Simulation summary

crystal	symmetry	case	theory	result	observed
layered perovskite lanthanum dititanate	P2_1, monoclinic	electrons	r2SCAN+SOC	300 K Seebeck coefficient when doped to 1e+18 carriers per cubic centimeter -580 μV K⁻¹; 300 K Seebeck coefficient when doped to 1e+19 carriers per cubic centimeter -383 μV K⁻¹; 300 K Seebeck coefficient when doped to 1e+20 carriers per cubic centimeter -194 μV K⁻¹; 300 K Seebeck coefficient when doped to 1e+21 carriers per cubic centimeter -76 μV K⁻¹	-
Al2GeSe	I-42d, tetragonal	-	r2SCAN meta-GGA	maximum squared thickness-shear coupling factor 1.2 %; maximum clamped-film piezoelectric constant e31,f 0.24 C/m²; maximum thin-film energy harvesting figure of merit 0.6 GPa	-
manganese(II) thiocyanate	C2/m, monoclinic	-	r2SCAN+rVV10	minimum C–N interatomic distance 1.17 Å; minimum C–S interatomic distance 1.63 Å; minimum Mn–N interatomic distance 2.03 Å	-
lanthanum hafnate	P2_1, monoclinic	-	r2SCAN meta-GGA	distance to the convex hull 40 meV/atom; cohesive energy (E_coh) 7.49 eV atom⁻¹; ρ 7.91 g cm⁻³; formation energy with SOC -3.807 eV atom⁻¹	La2Hf2O7 (pyrochlore, Fd-3m): density 7.84 g/cm³
HfNb3O6	R-3, rhombohedral	at 300 K	r2SCAN meta-GGA	third- to second-order force ratio F3/F2 in percent at classical thermal displacements 12; percent of heat-carrying phonon scattering due to four-phonon processes 2; percentage of lattice thermal conductivity from wave-like tunnelling 2	-
cesium tetraperoxotantalate	I-42m, tetragonal	-	r2SCAN meta-GGA	electron Fröhlich coupling constant 6.77; hole Fröhlich coupling constant 17.8; average longitudinal optical (LO) phonon energy 23 meV	-
BaGeO6Te	P-6c2, hexagonal	holes	HSE06+SOC	peak thermoelectric power factor per relaxation time at 300 K 14 ×10¹⁰ W/(m K² s); peak thermoelectric power factor per relaxation time at 600 K 22 ×10¹⁰ W/(m K² s); peak thermoelectric power factor per relaxation time at 900 K 23 ×10¹⁰ W/(m K² s)	-
GeSbTe3	R-3	at 600 K	r2SCAN+rVV10	κL along a 1.2 W m-1 K-1; b-direction phonon thermal conductivity kph 1.2 W m-1 K-1	-
HfO3Zn	R-3c, rhombohedral	-	r2SCAN meta-GGA	formation enthalpy -2.86 eV atom⁻¹	-
F6SiSn	Fm-3m, cubic	holes	r2SCAN+SOC	600 K Seebeck coefficient when doped to 1e+18 carriers per cubic centimeter 813 μV K⁻¹; 600 K Seebeck coefficient when doped to 1e+19 carriers per cubic centimeter 614 μV K⁻¹; 600 K Seebeck coefficient when doped to 1e+20 carriers per cubic centimeter 416 μV K⁻¹; 600 K Seebeck coefficient when doped to 1e+21 carriers per cubic centimeter 214 μV K⁻¹	-
Cu3LaTe3	R-3, rhombohedral	-	r2SCAN+rVV10 and r2SCAN	average longitudinal optical (LO) phonon energy 17 meV	-
Ni4Sb4TiZr2	I-42m, tetragonal	electrons	HSE06+SOC	maximum PF/τ at 600 K with a Seebeck coefficient of at least 100 μV/K in magnitude 34 ×10¹⁰ W/(m K² s)	-